Simulation summary

r2SCAN+rVV10 run on clean tungsten (110) surface, dicarbonyl(methylcyclopentadienyl)(nitrosyl)molybdenum adsorbed, 1.13 nm² supercell (remark: the adsorbed molecule has a nearly broken bond) finished: shortest C–W distance between the molecule and the surface (C in the molecule, W in the surface) = 2.06 angstrom, shortest N–W distance between the molecule and the surface (N in the molecule, W in the surface) = 2.02 angstrom, shortest O–W distance between the molecule and the surface (O in the molecule, W in the surface) = 1.99 angstrom, largest N-O bond stretch on adsorption = 24 %, net Bader charge on the adsorbed molecule = -3.11 e